DFT results

crystal	symmetry	method	density [g/cm³]
Ba2Pd3AuSb4	P-4m2	r2SCAN+rVV10	8.63